According to TM, a neutral Se vacancy (site 2 of 3) in Hf2TaSe3Te3 (P3m1) (36-atom cell) has a density of states within about 0.4 eV of the Fermi level of 0.477 states/eV per atom.

At the DFT (r2SCAN) level, Pd substituting for Ru in B2 RuAl (Pm-3m) (1 in 16) shows a density of states within about 0.4 eV of the Fermi level of 0.686 states/eV per atom.